Simulation summary

crystal	space group	system	method	remark	result
ionizing electron–Ir(CO)2 collision producing Ir(CO) + CO⁺ + 2e in the gas phase	-	-	PBE0-D3(BJ)//ωB97X-D3(BJ)	not checked against measurements	thermochemical threshold energy at 0 K 16.16 eV
RuCl2(CO) adsorption on Ru/Si-terminated CsCl-type RuSi(110)	-	-	RPBE//rev-vdW-DF2	the same calculation in rev-vdW-DF2 missed its lab check	formation energy (against Ru(s), CH4(g), H2O(g), HCl(g) and H2(g)) 1.14 eV
Cu	Fm-3m, cubic	isolated 1.24 nm thick (111) slab, slab of 6 atomic layers, ordered H adlayer (9 atoms/nm²) on the top surface, 300 K, transport along [1-21]	PBEsol on rescaled r2SCAN geometries	not checked against measurements	ballistic conductance per width 14.5 G₀/nm; ballistic conductance per cross-sectional area 0.907 ×10¹⁵ S/m²; ratio to the bulk's ballistic conductance per area 0.798; ratio to the bulk's conductivity (at the same constant relaxation time) 0.570; ratio to the clean film's ballistic conductance (along the same crystal direction) 0.798
monoclinic HfO2	P21/c, monoclinic	H-Sn pair (H_i–Sn_Hf), charge +1, atom: O with 1 H at 0.98 Å, 1 Sn at 2.17 Å and 2 Hf at 2.20 to 2.27 Å, 1.0 Å from the defect	HSE06 ΔSCF on r2SCAN geometries	such values missed their lab check	core-level O 1s binding-energy shift (relative to the same site in the perfect crystal) 2.66 eV; core-level O 1s binding-energy shift (relative to the mean over O's sites in the perfect crystal) 2.41 eV
gas-phase dissociation AlMe2(hfac)⁻ → AlMe(hfac) + CH3⁻	-	hfac: hexafluoroacetylacetonato	ωB97M-V//ωB97X-D3(BJ)	not checked against measurements	dissociation energy at 0 K 4.86 eV
association complex formed by Pt(CH2CHCH2)2 and AlCl3 in the gas phase before they exchange ligands to yield Pt(CH2CHCH2)Cl and Al(CH2CHCH2)Cl2	-	multiplicity = 1	r2SCAN-D4//ωB97X-D3(BJ)	not checked against measurements	enthalpy at 298 K relative to the separated reactants -98.6 kJ/mol
gaseous ReH2	-	name: rhenium dihydride	binary-encounter-Bethe (BEB) theory on Hartree-Fock orbitals with an ωB97M-V threshold	not checked against measurements; Hartree-Fock's electronic state may differ from DFT's; a ground state's spin is unsure	total electron-impact ionization cross section at 10 eV 0.116 Å²; total electron-impact ionization cross section at 12 eV 0.521 Å²; total electron-impact ionization cross section at 15 eV 1.59 Å²; total electron-impact ionization cross section at 20 eV 3.30 Å²; total electron-impact ionization cross section at 30 eV 5.21 Å²; total electron-impact ionization cross section at 50 eV 6.34 Å²
slab model of the tetragonal Hf0.5Zr0.5O2 (110) surface (P42/nmc, free-standing, 6 cation layers)	-	indices based on a 3.6 × 3.6 × 5.2 Å unit cell, alternating Hf/Zr layers, 2 NH substituted for O per 26 Å² on each side	r2SCAN+rVV10	not checked against measurements; it may have no barrier to the lower form; only metastable	mean bond length of O bound to 3 cations (at the surface) 2.13 Å; mean Bader charge of O bound to 3 cations (at the surface) -1.34 e
gas-phase reaction Ta(OMe)5 + NH3 → Ta(NH2)(OMe)4 + MeOH	-	-	PBE0-D3(BJ)	not checked against measurements; the saddle lies below the separated products; the barrier from the reactants' complex may be much higher	activation enthalpy at 298 K (one step, from separated reactants) 8.1 kJ/mol; activation entropy at 298 K and 1 bar (one step, from separated reactants) -167 J/(mol K)
gas-phase Co(CH2CHCH2)(CO)3 + Si2H6 silylation product complex before separation into Co(SiH3)(CO)3 and SiH3CH2CHCH2	-	multiplicity = 1	ωB97X-D3(BJ)	-	Si-C distance (bond that the reaction forms) 1.88 Å; Si-C Mayer bond order (bond that the reaction forms) 1.03
amorphous indium gallium zinc oxide with an atomic ratio of In:Ga:Zn = 4:2:3	-	O vacancy (charge +1; the missing O was bonded to 2 In and 2 Zn; nearest metals In at 1.9 Å, Zn at 2.2 Å, In at 2.3 Å, Zn at 2.6 Å and In at 3.4 Å)	HSE06 on r2SCAN geometries	not checked against measurements; a learned potential made the glass; this form is never the stable one in HSE06	standard deviation of the whole ESR pattern from In, Ga and H hyperfine splittings 293.9 mT; standard deviation of the whole ESR pattern from In, Ga and H hyperfine splittings (without the nucleus that adds most) 123.5 mT; participation ratio of the spin (as a share of a cell of about 170 atoms) 0.048
La,Ta-codoped polar orthorhombic HfO2 (Pca2₁) with 6.25% La and 6.25% Ta on the cation sites	-	zero stress, single Hf28La2Ta2O64 SQS, homogeneous polarization switching via the tetragonal phase	PBEsol	the same calculation in r2SCAN+rVV10 missed its lab check; real films switch at far lower fields	intrinsic coercive field from the path's steepest slope (forward) 13.6 MV/cm; intrinsic coercive field from the path's steepest slope (backward) 14.7 MV/cm
GaAs (001) (beta2(2x4) reconstruction, otherwise clean)	-	reaction C2H5* → H* + C2H4(g) (β-hydride elimination; the group's β H atom goes to a surface As atom that is bonded to its site) at a threefold atom at the trench's edge and the dimer atom that it bears (Ga-C2H5 and bare As), surface supercell of 2.55 nm²	transition-state theory on HSE06-D3(BJ)//r2SCAN+rVV10	not checked against measurements; the products lie above the transition state	log10 of the rate constant of crossing the barrier in s⁻¹ (400 °C) 2.6; log10 of the rate constant of crossing the barrier in s⁻¹ (550 °C) 4.5; log10 of the rate constant of crossing the barrier in s⁻¹ (700 °C) 5.8
alpha-Ga2O3	R-3c, rhombohedral	Ag substitutional on Ga	r2SCAN	-	distance from the Ag atom to its nearest neighbour, O (charge -1) 2.08 Å; displacement of the Ag atom from the lattice site (charge -1) 0.12 Å; distance from the Ag atom to its nearest neighbour, O (charge -2) 2.13 Å; displacement of the Ag atom from the lattice site (charge -2) 0.51 Å
C in place of N at the 180° domain wall on (21-30) in wurtzite AlN	-	an IDB* with a kink every 2½ cells, whose step moves those kinks, at +2% biaxial strain across the polar axis, charge -1, one defect per 82 Å² of wall	PBEsol on r2SCAN+rVV10 geometries	not checked against measurements; uncorrected for its images' field, which can attract the wall	barrier for the wall to step through the defect (easier direction) 0.597 eV; barrier for the wall to step through the defect (harder direction) 0.599 eV; highest overall climb for the wall to pass the defect (easier direction) 0.777 eV; highest overall climb for the wall to pass the defect (harder direction) 0.787 eV
GaN	P63mc	slip by 1/3[2-1-10] on (0001), in the shuffle set	HSE06 on r2SCAN geometries	not checked against measurements	unstable stacking fault energy (also relaxed sideways) 2512 mJ/m²
adsorbate-free W(110)	-	one impact of a neutral 25 eV Ar atom, incident along the normal, aimed at a point 0.1 Å from the middle of the widest gap between the top atoms, on a line that passes 1.57 Å from W at the top and 1.73 Å from W at the top, slab at 0 K, at the moment of the greatest force on the projectile	r2SCAN+rVV10 on r2SCAN geometries	not checked against measurements; one trajectory, not a mean	potential energy (relative to the slab at rest and the projectile far away) 15.08 eV
the reaction cyclo[CH2CH2CH2CHCHCH]* → chd* + H* on Si-terminated Mo3Si(110)	-	chd: 1,3-cyclohexadiene	rev-vdW-DF2	not checked against measurements	reaction energy (each species adsorbed separately) 0.45 eV
a-SiOCN containing 11 at.% H (Si40O40N18C10H14 cell)	-	reaction Si-O + HF → Si-F + H-O of one molecule with one Si-O bond, one scissile bond of 1.63 Å selected for a low-lying transition state, with 4 O around the target Si and 2 Si around the leaving O, whose other bond is at 144° to it	transition-state theory on r2SCAN+rVV10	not checked against measurements; the glass is a bond-switching model; no tunnelling or back reaction	log10 of the prefactor in s⁻¹ (including the zero-point term, 900 °C) 12.0
Ru	P63/mmc, hexagonal	off-center H on the Ru site	r2SCAN + defect scattering theory	-	residual resistivity in the dilute limit (averaged over directions) 7.07 μΩ cm per at.%; residual resistivity in the dilute limit (along a) 7.51 μΩ cm per at.%; residual resistivity in the dilute limit (along c) 6.19 μΩ cm per at.%
neutral Na atom interacting with a neutral Ti atom in vacuum	-	lowest-lying state found, measured from the free-atom dissociation limit	scalar-relativistic MP2	not checked against measurements	interaction energy (1.5 Å apart) 8.137 eV; interaction energy (1.6 Å apart) 5.735 eV
CF3 adsorbed on Rh(111) precovered with 4.0 N per nm²	-	1.01 nm² cell	r2SCAN+rVV10//rev-vdW-DF2	the same calculation in rev-vdW-DF2 missed its lab check on clean surfaces; the slab's lower magnetic state isn't used	formation energy (against HF(g), CH4(g) and H2(g)) 2.10 eV; change in adsorption energy from the clean surface (positive if weaker) 0.10 eV
Ir(111) with 1.0 Br/nm² on the terrace	-	etch step *Ir + *Br → IrBr(g) (the Ir is an adatom, and takes Br from the terrace), cell area 1.02 nm²	r2SCAN+rVV10	not checked against measurements	reaction energy (to the adsorbed products, before desorption) -0.33 eV; reaction energy (to the adsorbed product in its lowest form found) -0.77 eV
the gas-phase reaction HfCl4 + HOSiH2OSiH2OH → Hf(OSiH2OSiH2OH)Cl3 + HCl	-	second reactant: a molecular model of a pair of neighbouring silanols; surface modeled: silica	PW6B95-D3(BJ)//ωB97X-D3(BJ)	not checked against measurements; the new group bends back onto the metal, which a surface may not allow	reaction enthalpy at 298 K -53.8 kJ/mol
neutral Ti atom interacting with a neutral Ge atom in vacuum	-	lowest-lying state found, measured from the free-atom dissociation limit	scalar-relativistic Hartree-Fock	not checked against measurements	interaction energy (1.2 Å apart) 46.61 eV; interaction energy (1.3 Å apart) 31.10 eV; interaction energy (1.4 Å apart) 21.17 eV; interaction energy (1.5 Å apart) 14.56 eV; interaction energy (1.6 Å apart) 9.984 eV; interaction energy (1.8 Å apart) 4.785 eV
short-circuited metal-insulator-metal stack (metal: Mo(110), insulator: wurtzite Al0.75Sc0.25N(0001))	-	8 cation planes thick, ordered alloy with zigzag chains of the rarer cation, bcc Mo strained to fit the film, abrupt single-domain model, planes counted from the interface that the polarization points away from	r2SCAN+rVV10	not checked against measurements; the electrode is strained by up to 6.3%	out-of-plane polar cation-anion offset in cation plane 7 0.57 Å; out-of-plane polar cation-anion offset in cation plane 8 0.60 Å
wurtzite AlN with Mg on 8.33% of the cation sites and Hf on 8.33% of the cation sites	-	(0001) film at -2% biaxial strain, one quasi-random Al40Mg4Hf4N48 cell	LDA	not checked against measurements	static permittivity perpendicular to c (at fixed strain) 8.45; static permittivity along c (at fixed strain) 10.65
zero-bias MIM junction of FE Hf0.5Zr0.5O2(001) (Pca2_1) with Mo(110) on both sides	-	thickness 8 cation layers, ordered alloy, in-plane biaxial strain -1%, bcc-Mo strained to the film's lattice, single domain, abrupt interfaces, cubic fluorite as the polarization reference	PBEsol on r2SCAN+rVV10 geometries	the same calculation in r2SCAN+rVV10 missed its lab check; includes any change in the interface's bonding	change in the electron barrier on polarization switching (pointing away from the electrode minus toward it) 0.01 eV
OH-terminated a-WO3 (4.1 OH/nm²) as a model for tungsten native oxide	-	reaction O-H* + MoCl5 → O-MoCl4* + HCl at a full inhibitor layer of (dimethylamino)trimethylsilane (bound by SiMe3(NMe2) + H* → SiC3H9* + C2H7N; 2.7 per nm²), 1.46 nm² periodic slab, gas held at 10 Pa	transition-state theory on rev-vdW-DF2//r2SCAN+rVV10	not checked against measurements; from a constrained structure, not a true saddle; may be too low, as electrons probably enter the slab's coarsely sampled conduction band; one patch of a glass that a learned potential made; the true top may be higher; with estimated vibrations	log10 of the rate constant of the reaction from the adsorbed state in s⁻¹ (400 °C) -5.6
*CH3CHOH → *CH3CHO + *H over Co(0001)	-	-	RPBE//rev-vdW-DF2	not checked against measurements	reaction energy (each species adsorbed separately) -0.55 eV
HfI4 adsorbed on an amorphous SiO2 surface with 2.1 –OTMS and 2.1 OH per nm²	-	molecular adsorption, coverage 0.69 nm⁻²	HSE06-D3//r2SCAN+rVV10	not checked against measurements; distant slab atoms move, so it may depend on the cell's size; one small patch, and a learned potential made the glass; the surface is metastable, as it has a lower form	adsorption energy (negative if bound) -1.73 eV
3C polytype of SiC (F-43m) with indium substituting for 3.12% of the silicon at a dopant density of 1.5×10²¹ cm⁻³	-	non-SOC calculation, ordered array of neutral impurities, host at its undoped r2SCAN lattice constants	r2SCAN	not checked against measurements; its carriers are neither clearly free nor bound; the valence band edge is ill-defined	theoretical mean energy of the minority-spin impurity band in the gap (above the valence band edge) 0.10 eV; theoretical bottom of the minority-spin impurity band in the gap (above the valence band edge) -0.04 eV; theoretical top of the minority-spin impurity band in the gap (above the valence band edge) 0.25 eV; filling of the minority-spin impurity band in the gap 58 %; share on In of the minority-spin impurity band in the gap 12 %; share on In's neighbors of the minority-spin impurity band in the gap 29 %